Simulation summary

crystal & space group & system & theory & result \\
\hline
Li$_2$CaSiO$_4$ & Pmn2$_1$ & (0 1 0) facet & r²SCAN+rVV10 & CBM depth below vacuum (semi-local functional) 0.35 eV; semilocal ionization energy 6.14 eV \\
Be$_{35}$PdSe$_{36}$ & Cm & - & DFT (r2SCAN) & volumetric mass density 4.17 g cm⁻³; decomposition energy (negative if stable) 107 meV atom⁻¹; energy of cohesion 3.98 eV per atom \\